Computed values

crystal; case; method; remark; result
Si(001)-(2×1) with H on the surrounding sites and one C atom in the nearest non-bonded equivalent top-layer site; reaction Ge2H6(g) → GeH3* + GeH3* (dissociative adsorption) at the two atoms of one dimer (bare Si and bare Si), 2.36 nm² supercell; transition-state theory on HSE06-D3(BJ)//r2SCAN+rVV10 with a ωB97M-V cluster correction; "r2SCAN+rVV10 missed its lab check on barriers; a lower path may exist"; "log10 of the reaction rate per free site in s⁻¹ from the gas at 1 Torr and 400 °C 0.0; log10 of the reaction rate per free site in s⁻¹ from the gas at 1 Torr and 600 °C 0.4; log10 of the reaction rate per free site in s⁻¹ from the gas at 1 Torr and 800 °C 0.8; log10 of the reaction rate per free site in s⁻¹ from the gas at 1 Torr and 1000 °C 1.0; base-10 logarithm of the rate constant (s⁻¹) at 400 °C, with the adsorbed state as the initial state 7.3; base-10 logarithm of the rate constant (s⁻¹) at 600 °C, with the adsorbed state as the initial state 8.5"
α-AlF3(01-12), 5c site; ligand transfer F* + BBr3 → Br* + BFBr2, which hands Br to a top Al atom (originally bonded to 5 F), 1.92 nm² supercell; transition-state theory on rev-vdW-DF2//r2SCAN+rVV10; "r2SCAN+rVV10 missed its lab check on barriers; a lower path may exist; the products lie above the transition state"; "log10 of the reaction rate per free site (s⁻¹) from the gas at 1 Torr and 150 °C 3.2; log10 of the reaction rate per free site (s⁻¹) from the gas at 1 Torr and 250 °C 2.7; log10 of the reaction rate per free site (s⁻¹) from the gas at 1 Torr and 350 °C 2.4; base-10 logarithm of the forward rate constant in s⁻¹ at 150 °C, with the adsorbed state as the initial state 7.0; base-10 logarithm of the forward rate constant in s⁻¹ at 250 °C, with the adsorbed state as the initial state 8.2; base-10 logarithm of the forward rate constant in s⁻¹ at 350 °C, with the adsorbed state as the initial state 9.0"